Calculations on an In dopant on a Ti site (In_Ti) (7-fold site) in Ti3B4 (space group C2/m, no. 12) (1 in 15) with r2SCAN+SOC yield a D(E) averaged from about 0.4 eV below to about 0.4 eV above EF of 0.336 states/eV per atom. With MS0, we obtain for W substituting for Hf (8-fold site) in Hf5In3 (space group P63/mcm) (1 in 20) a D(E) averaged from about 0.4 eV below to about 0.4 eV above EF of 0.773 states/eV per atom. With r²SCAN, we obtain for NiAgAl2 (space group Fm-3m) a D(E) averaged from about 0.4 eV below to about 0.4 eV above EF of 0.255 states/eV per atom and a mixing energy relative to NiAl and AgAl in the Pm-3m structure of 42.78 meV per atom. Calculations on TiPdSi (space group P-62m, no. 189) with mBEEF yield a D(E) averaged from about 0.4 eV below to about 0.4 eV above EF of 0.566 states/eV per atom. Calculations on a Mg dopant on a Zn site (Mg_Zn) in HfPd9Zn2 (space group P4/mmm, no. 123) (1 in 4) with HSE06 yield a D(E) averaged from about 0.4 eV below to about 0.4 eV above EF of 0.574 states/eV per atom. With r²SCAN, we obtain for an As dopant on a P site (As_P) in LaPt2SnP (space group Cmme, no. 67) (1 in 6) (remark: doubtful: the average over energy may be far from the value at the Fermi level itself, and can even change the other way) a D(E) averaged from about 0.4 eV below to about 0.4 eV above EF of 0.449 states/eV per atom. With PBEsol, we obtain for a neutral O interstitial (O_i) in BaZn2Si2 (space group I4/mmm, no. 139) (25-atom cell) a D(E) averaged from about 0.4 eV below to about 0.4 eV above EF of 0.240 states/eV per atom. With PBEsol, we obtain for CoCu (space group P3m1, no. 156) a D(E) averaged from about 0.4 eV below to about 0.4 eV above EF of 0.718 states/eV per atom, a spin polarization P close to the Fermi level of -50.47 % and a highest spin moment of any atom of 1.683 Bohr magnetons. Calculations on a neutral vacant Si site (Va_Si) (next to 3 C and 1 Ge) in Si4C3Ge (space group Pmn21, no. 31) (32-atom cell) with HSE12s yield a D(E) averaged from about 0.4 eV below to about 0.4 eV above EF of 0.089 states/eV per atom. Calculations on a Zn dopant on a Fe site (Zn_Fe) (next to 4 B, 6 Co, 4 Fe and 1 Ni) in Fe3Co4NiB4 (space group Amm2, no. 38) (1 in 9) with PBEsol yield a D(E) averaged from about 0.4 eV below to about 0.4 eV above EF of 0.937 states/eV per atom, a spin polarization P close to the Fermi level of -33.49 %, a net spin magnetization integrated over the cell of 23.43 Bohr magnetons and a highest spin moment of any atom of 1.924 Bohr magnetons. Calculations on Ca2PdZn4Si3 (space group P-4m2, no. 115) with r²SCAN yield a D(E) averaged from about 0.4 eV below to about 0.4 eV above EF of 0.299 states/eV per atom. Calculations on AuCuIn2Sn4 (space group P2/m, no. 10) with MS-B86bl yield a D(E) averaged from about 0.4 eV below to about 0.4 eV above EF of 0.432 states/eV per atom. Calculations on a neutral vacant Bi site (Va_Bi) in Ag2In3Bi (space group Fmm2, no. 42) (36-atom cell) with LDA yield a D(E) averaged from about 0.4 eV below to about 0.4 eV above EF of 0.417 states/eV per atom. Calculations on Zr5AgSn3 (space group P63/mcm, no. 193) with PBEsol yield a D(E) averaged from about 0.4 eV below to about 0.4 eV above EF of 0.728 states/eV per atom. Calculations on PdBiAs (space group P213, no. 198) with r²SCAN yield a D(E) averaged from about 0.4 eV below to about 0.4 eV above EF of 0.386 states/eV per atom. With r2SCAN+D3(BJ)-ATM+SOC, we obtain for Sc5AsSe5 (space group C2/m, no. 12) a D(E) averaged from about 0.4 eV below to about 0.4 eV above EF of 0.335 states/eV per atom. Calculations on Hf3Nb2Mo3C4 (space group P3m1) with HSE06 yield a D(E) averaged from about 0.4 eV below to about 0.4 eV above EF of 0.546 states/eV per atom. Calculations on Ag4Al3 (space group Immm, no. 71) with HISS yield a D(E) averaged from about 0.4 eV below to about 0.4 eV above EF of 0.218 states/eV per atom. Calculations on HfAuIn (space group I4/mmm) with r²SCAN yield a D(E) averaged from about 0.4 eV below to about 0.4 eV above EF of 0.291 states/eV per atom. With rev-vdW-DF2, we obtain for MgPtPdAu (space group Pmmm, no. 47) a D(E) averaged from about 0.4 eV below to about 0.4 eV above EF of 0.629 states/eV per atom. Calculations on TiTe3 (space group P-1, no. 2) with HSE06+D3(BJ) yield a D(E) averaged from about 0.4 eV below to about 0.4 eV above EF of 0.282 states/eV per atom. With PBEsol, we obtain for LiTiAlGa (space group Pmm2, no. 25) a D(E) averaged from about 0.4 eV below to about 0.4 eV above EF of 0.414 states/eV per atom. Calculations on W6Ni7 (space group R-3m) with vdW-DF3-opt1 yield a D(E) averaged from about 0.4 eV below to about 0.4 eV above EF of 1.073 states/eV per atom. Calculations on a Bi dopant on a Re site (Bi_Re) in Nb2WReSe8 (space group Pmm2, no. 25) (1 in 4) with HSE06+D3(BJ) (remark: doubtful: the cell isn't fully relaxed) yield a D(E) averaged from about 0.4 eV below to about 0.4 eV above EF of 0.204 states/eV per atom, a spin polarization P close to the Fermi level of -5.44 %, a net spin magnetization integrated over the cell of 3.37 Bohr magnetons and a highest spin moment of any atom of 0.602 Bohr magnetons. Calculations on a Cu dopant on a Pt site (Cu_Pt) in orthorhombic PtSi (1 in 16) with HSE06 yield a D(E) averaged from about 0.4 eV below to about 0.4 eV above EF of 0.209 states/eV per atom. With HSE06, we obtain for neutral antisite P on the Ru sublattice (P_Ru) (4-fold site) in ZrRu6P4 (space group P-6m2, no. 187) (33-atom cell) a D(E) averaged from about 0.4 eV below to about 0.4 eV above EF of 0.243 states/eV per atom. With HSE06, we obtain for an As dopant on a N site (As_N) (site 3 of 4) in In5GaN4Sb2 (space group Cm, no. 8) (25% As) a D(E) averaged from about 0.4 eV below to about 0.4 eV above EF of 0.102 states/eV per atom. With BLYP, we obtain for a Cd dopant on a Ni site (Cd_Ni) in FePt2Ni (space group P4/mmm, no. 123) (12.5% Cd) a D(E) averaged from about 0.4 eV below to about 0.4 eV above EF of 0.940 states/eV per atom, a spin polarization P close to the Fermi level of -58.39 %, a net spin magnetization integrated over the cell of 36.68 Bohr magnetons and a highest spin moment of any atom of 3.207 Bohr magnetons. Calculations on a neutral native B interstitial (B_i) in La3Rh9B2Ge (space group P-3m1, no. 164) (30-atom cell) with PBEsol yield a D(E) averaged from about 0.4 eV below to about 0.4 eV above EF of 0.363 states/eV per atom. Calculations on an In dopant on a vanadium site (In_V) in Ti2VO6 (space group C222, no. 21) (1 in 4) with LDA yield a D(E) averaged from about 0.4 eV below to about 0.4 eV above EF of 0.289 states/eV per atom, a spin polarization P close to the Fermi level of 30.46 %, a net spin magnetization integrated over the cell of 1.974 Bohr magnetons and a highest spin moment of any atom of 1.248 Bohr magnetons. Calculations on Ti2PdN (space group R-3m) with rev-vdW-DF2 (remark: doubtful: the average over energy may be far from the value at the Fermi level itself, and can even change the other way) yield a D(E) averaged from about 0.4 eV below to about 0.4 eV above EF of 0.677 states/eV per atom. With PBEsol, we obtain for V substituting for Nb (site 2 of 2) in Ta2Nb2TiC5 (space group R3m) (1 in 8) a D(E) averaged from about 0.4 eV below to about 0.4 eV above EF of 0.339 states/eV per atom.